Computed values

Calculations on the reaction RuO(acac)* → Ru(acac)* + O* on Ru(10-11) (acac: acetylacetonate) with optB88-vdW//rev-vdW-DF2 (remark: this method puts whole depositions too far uphill; close to its periodic image, so may depend on the cell's size) yield a ΔE_r (each adsorbed species calculated separately) of -0.25 eV.
With optB88-vdW//r2SCAN+rVV10, we obtain for the reaction O-H* + SiH3Cl → O-SiH2Cl* + H2 on methyl-functionalized amorphous SiO2 (model of SiOCH) with 2.8 Si-CH3/nm² and 1.4 OH/nm² (1.45 nm² supercell) (remark: not checked against measurements; one patch of a glass that a learned potential made; the slab may have a lower form) a final-state energy with products adsorbed, relative to reactants at infinite separation of -1.39 eV, an energy of the separated products relative to the separated reactants of -1.27 eV and a product desorption energy of 0.12 eV.
Calculations on CH3NCH2* dissociation to CH3NCH* + H* on the IrAl(110) surface exposing both Al and Ir with RPBE//rev-vdW-DF2 (remark: not checked against measurements) yield a ΔE_r (each adsorbed species calculated separately) of -0.50 eV.
With RPBE//rev-vdW-DF2, we obtain for the decomposition step of surface-bound cyclic CH2CH2CH2CHCH to cyclic CH2CH2CHCHCH plus adsorbed H on Mo(321) (remark: not checked against measurements) a ΔE_r (each adsorbed species calculated separately) of -0.52 eV.